The Mn_{Co} defect (site 1 of 3) in Al6Co5Ru [P4/mmm] (1 out of 10) was studied in PBE, where its cell length a equals 4.102 Å, its lattice parameter c equals 8.620 Å, its mean dopant-site bond length (CN = 8) equals 2.534 Å and its relative variation of the volume per atom equals 1.042 %.